Within r2SCAN+SOC, F6LiMoSr in P312, #149 is found to have a magnetic anisotropy constant of 0.53 MJ/m³, a magnetic anisotropy energy of 0.43 meV per magnetic atom, a magnetic anisotropy field of 5.0 T, a magnetic hardness parameter of 3.04 and a bound on the energy product of 14 kJ/m³. Within r2SCAN+SOC, CoFe6 in R-3, #148 is found to have a magnetic anisotropy constant of 0.30 MJ/m³, a magnetic anisotropy energy of 0.021 meV per magnetic atom, a magnetic anisotropy field of 0.29 T, a magnetic hardness parameter of 0.24 and a bound on the energy product of 524 kJ/m³. Within r2SCAN+SOC, MnNi4Sn in C2/m, #12 is found to have a magnetic anisotropy constant of 0.26 MJ/m³ and a magnetic anisotropy energy of 0.12 meV per magnetic atom. Within r2SCAN+SOC, Fe3Ni2Rh in Cmmm, #65 is found to have a magnetic anisotropy constant of 0.58 MJ/m³, a magnetic anisotropy energy of 0.052 meV per magnetic atom, a magnetic anisotropy field of 0.82 T, a magnetic hardness parameter of 0.48 and a bound on the energy product of 639 kJ/m³. Ni7Sc in P-6m2, #187 was studied in r2SCAN+SOC, where its magnetic anisotropy constant equals 0.31 MJ/m³, its magnetic anisotropy energy equals 0.025 meV per magnetic atom, its magnetic anisotropy field equals 1.7 T, its magnetic hardness parameter equals 1.39 and its bound on the energy product equals 40 kJ/m³. Within r2SCAN+SOC, C3Co12In4 in P4/mmm, #123 is found to have a magnetic anisotropy constant of 0.37 MJ/m³ and a magnetic anisotropy energy of 0.043 meV per magnetic atom. CoNbTi3 in C2/m, #12 was studied in r2SCAN+SOC, where its magnetic anisotropy constant equals 0.046 MJ/m³ and its magnetic anisotropy energy equals 0.022 meV per magnetic atom. Within r2SCAN+SOC, Y3Co4Ge4 in Immm is found to have a magnetic anisotropy constant of 0.052 MJ/m³ and a magnetic anisotropy energy of 0.031 meV per magnetic atom. HfCo2P2 in I4/mmm was studied in r2SCAN+SOC, where its magnetic anisotropy constant equals 0.67 MJ/m³ and its magnetic anisotropy energy equals 0.13 meV per magnetic atom. Within r2SCAN+SOC, Cr2RhN in R3m is found to have a magnetic anisotropy constant of 0.056 MJ/m³ and a magnetic anisotropy energy of 0.0078 meV per magnetic atom. FeNi2Rh in I4/mmm, #139 was studied in r2SCAN+SOC, where its magnetic anisotropy constant equals 0.77 MJ/m³, its magnetic anisotropy energy equals 0.076 meV per magnetic atom, its magnetic anisotropy field equals 1.4 T, its magnetic hardness parameter equals 0.73 and its bound on the energy product equals 366 kJ/m³. InNbTi3 in Cmcm, #63 was studied in r2SCAN+SOC, where its magnetic anisotropy constant equals 0.095 MJ/m³ and its magnetic anisotropy energy equals 0.027 meV per magnetic atom. TlPbCrCl6 in P312 was studied in r2SCAN+SOC, where its magnetic anisotropy constant equals 0.011 MJ/m³ and its magnetic anisotropy energy equals 0.019 meV per magnetic atom. Within r2SCAN+SOC, CrLa2O7Sb in Imma, #74 is found to have a magnetic anisotropy constant of 0.047 MJ/m³ and a magnetic anisotropy energy of 0.043 meV per magnetic atom. Within r2SCAN+SOC, Fe2Pt9In in P4/mmm is found to have a magnetic anisotropy constant of -0.43 MJ/m³ and a magnetic anisotropy energy of -0.24 meV per magnetic atom. Within r2SCAN+SOC, FeHf2Zr in Cmcm, #63 is found to have a magnetic anisotropy constant of 0.51 MJ/m³ and a magnetic anisotropy energy of 0.25 meV per magnetic atom. CrI2 in C2/m was studied in r2SCAN+SOC, where its magnetic anisotropy constant equals 1.10 MJ/m³ and its magnetic anisotropy energy equals 0.69 meV per magnetic atom. Cu6Ni5 in C2/m, #12 was studied in r2SCAN+SOC, where its magnetic anisotropy constant equals 0.076 MJ/m³ and its magnetic anisotropy energy equals 0.011 meV per magnetic atom. As3Fe2S in Pm, #6 was studied in r2SCAN+SOC, where its magnetic anisotropy constant equals 0.038 MJ/m³ and its magnetic anisotropy energy equals 0.011 meV per magnetic atom. CuIn2MnTe4 in I-42m, #121 was studied in r2SCAN+SOC, where its magnetic anisotropy constant equals -0.11 MJ/m³ and its magnetic anisotropy energy equals -0.18 meV per magnetic atom. Ni2Pt2V in C2/m, #12 was studied in r2SCAN+SOC, where its magnetic anisotropy constant equals 0.45 MJ/m³ and its magnetic anisotropy energy equals 0.060 meV per magnetic atom. Na3LiNiRuO6 in C2 was studied in r2SCAN+SOC, where its magnetic anisotropy constant equals 0.74 MJ/m³ and its magnetic anisotropy energy equals 0.28 meV per magnetic atom. Within r2SCAN+SOC, Co8Mn in I4/mmm, #139 is found to have a magnetic anisotropy constant of -0.23 MJ/m³ and a magnetic anisotropy energy of -0.016 meV per magnetic atom. Within r2SCAN+SOC, FeIn4Ir5 in P4/mmm, #123 is found to have a magnetic anisotropy constant of 0.88 MJ/m³ and a magnetic anisotropy energy of 0.89 meV per magnetic atom. Y2TiVO6 in P21/c was studied in r2SCAN+SOC, where its magnetic anisotropy constant equals 0.018 MJ/m³ and its magnetic anisotropy energy equals 0.013 meV per magnetic atom. Within r2SCAN+SOC, Zr2FeCo6 in C2/m is found to have a magnetic anisotropy constant of 0.40 MJ/m³, a magnetic anisotropy energy of 0.043 meV per magnetic atom, a magnetic anisotropy field of 0.95 T, a magnetic hardness parameter of 0.67 and a bound on the energy product of 223 kJ/m³. IrNi12Zn3 in P4/mmm, #123 was studied in r2SCAN+SOC, where its magnetic anisotropy constant equals 3.99 MJ/m³, its magnetic anisotropy energy equals 0.34 meV per magnetic atom, its magnetic anisotropy field equals 22 T, its magnetic hardness parameter equals 4.97 and its bound on the energy product equals 40 kJ/m³. Co7Ni2Zr3 in R-3m, #166 was studied in r2SCAN+SOC, where its magnetic anisotropy constant equals 0.39 MJ/m³, its magnetic anisotropy energy equals 0.055 meV per magnetic atom, its magnetic anisotropy field equals 1.5 T, its magnetic hardness parameter equals 1.10 and its bound on the energy product equals 80 kJ/m³. Fe9Hf2Y in R-3m, #166 was studied in r2SCAN+SOC, where its magnetic anisotropy constant equals -0.17 MJ/m³ and its magnetic anisotropy energy equals -0.021 meV per magnetic atom. CoIrVZn in F-43m, #216 was studied in r2SCAN+SOC, where its magnetic anisotropy constant equals -0.42 MJ/m³ and its magnetic anisotropy energy equals -0.14 meV per magnetic atom. Within r2SCAN+SOC, AgFe3Pt4 in P4/mmm, #123 is found to have a magnetic anisotropy constant of 5.51 MJ/m³, a magnetic anisotropy energy of 1.3 meV per magnetic atom, a magnetic anisotropy field of 12 T, a magnetic hardness parameter of 2.37 and a bound on the energy product of 245 kJ/m³. Within r2SCAN+SOC, Co2Ti3W in P4/mmm, #123 is found to have a magnetic anisotropy constant of -0.38 MJ/m³ and a magnetic anisotropy energy of -0.10 meV per magnetic atom.